With PBEsol ΔSCF on r2SCAN geometries, we obtain for Cl on P's site in zinc-blende GaP (F-43m) (charge 0, atom: Cl with 4 Ga at 2.37 to 2.90 Å, part of the defect) (remark: such values missed their lab check, which had only other elements; one k-point can split like atoms by about 0.3 eV) a Cl 2p XPS chemical shift vs. Cl on the P site (q = +2) of -1.14 eV.